First-principles data

At the r²SCAN+rVV10 level, monoclinic C2H8FN4O4P [Cc, No. 9] shows an electron effective mass m* of 5.10 m0.
At the r2SCAN meta-GGA level, Ra2MgRuO6 [Fm-3m] shows a real part ε1 of the complex permittivity for 633 nm light of 7.2 and an imaginary part of the dielectric function at 633 nm of 6.0.
According to r²SCAN+rVV10, monoclinic C9H15CoNO7P2 [Cc, No. 9] has a stiffness coefficient c46 of -3.8 GPa.
According to r2SCAN meta-GGA, orthorhombic Ag1 Al2 Y1 [Cmcm, No. 63] has a main component Vzz of the EFG tensor at Y of 1.32 ×10²¹ V/m², an yttrium electric field gradient (EFG) asymmetry parameter of 0.22, a main component Vzz of the EFG tensor at Ag of 2.78 ×10²¹ V/m², a silver electric field gradient (EFG) asymmetry parameter of 0.99, a main component Vzz of the EFG tensor at Al of 0.94 ×10²¹ V/m² and an aluminum electric field gradient (EFG) asymmetry parameter of 0.52.
At the r2SCAN meta-GGA level, orthorhombic Ba2 Mg1 Rh2 [Immm, No. 71] shows a main component Vzz of the EFG tensor at Ba of -9.75 ×10²¹ V/m², a barium electric field gradient (EFG) asymmetry parameter of 0.38, a magnitude of the Ba quadrupole coupling constant of 55.6 MHz, a highest ν_NQR(Ba) of 28.5 MHz, a main component Vzz of the EFG tensor at Mg of 2.78 ×10²¹ V/m² and a magnesium electric field gradient (EFG) asymmetry parameter of 0.74.
According to r2SCAN meta-GGA, Gd2ThP3 [Immm] has an average net Bader charge per Gd atom of 1.70 e, an average net Bader charge per Th atom of 2.00 e and an average net Bader charge per P atom of -1.80 e.
At the r²SCAN shifted to the HSE06 gap level, orthorhombic F2 O3 W1 Zn1 [Cmcm, No. 63] shows a direct absorption edge (α = 1 μm⁻¹) of 5.27 eV, a computed onset energy in excess of the band gap Eg of 0.20 eV, a direct absorption edge (α = 10 μm⁻¹) of 5.83 eV, a direct absorption coefficient at 589 nm of 0.00 per μm and a theoretical maximum power conversion efficiency of a 0.5 μm thick solar cell from direct absorption of 0.0 %.
According to r²SCAN shifted to the HSE06 gap, orthorhombic Ba1 C2 N4 Zn1 [Pbca, No. 61] has a long-wavelength limit of the optical refractive index n∞ of 1.87, an optical permittivity ε_opt of 3.51, an index of refraction n for 589 nm light of 1.91, a long-wavelength birefringence of 0.169, an optical anisotropy Δn (589 nm) of 0.184 and an Abbe's number of 34.
According to r²SCAN+rVV10, monoclinic B1 Br6 Y4 [C2/c, No. 15] has an Y 4d PDOS at EF (states/eV/Y atom) of 0.74, a B 2p PDOS at EF (states/eV/B atom) of 0.044 and a Br 4p PDOS at EF (states/eV/Br atom) of 0.031.
At the HSE06 hybrid DFT level, monoclinic As4 K2 Sn1 Zn3 [Cm, No. 8] shows a computed bandgap energy of 0.23 eV.
At the r2SCAN meta-GGA level, orthorhombic Be3 Rb2 S4 [Ibam, No. 72] shows an electron effective mass m* of 0.49 m0.
According to r2SCAN meta-GGA, TiFeZn [I4mm] has a main component Vzz of the EFG tensor at Ti of 1.50 ×10²¹ V/m², a titanium electric field gradient (EFG) asymmetry parameter of 0.00, a magnitude of the Ti quadrupole coupling constant of 8.96 MHz, a highest ν_NQR(Ti) of 1.92 MHz, a main component Vzz of the EFG tensor at Fe of 0.51 ×10²¹ V/m² and an iron electric field gradient (EFG) asymmetry parameter of 0.00.
According to r2SCAN meta-GGA, ScHSe [P-6m2] has a valence-band separation Ev1 − Ev2 of 1.27 eV.
According to r²SCAN shifted to the HSE06 gap, Rb3CePu2O9 [Cm] has a long-wavelength limit of the optical refractive index n∞ of 2.17, an optical permittivity ε_opt of 4.71, an index of refraction n for 589 nm light of 2.44, a long-wavelength birefringence of 0.141, an optical anisotropy Δn (589 nm) of 0.426 and a direct absorption edge (α = 1 μm⁻¹) of 2.27 eV.
At the r2SCAN meta-GGA level, monoclinic Ti1 W4 [C2/m, No. 12] shows a distance between nearest tungsten atoms of 2.72 Å and a nearest-neighbour Ti–W distance of 2.73 Å.
At the r2SCAN meta-GGA level, hexagonal C2 Sb1 Sc4 Sn1 [P-6m2, No. 187] shows a real part ε1 of the complex permittivity for 633 nm light of -0.25 and an imaginary part of the dielectric function at 633 nm of 17.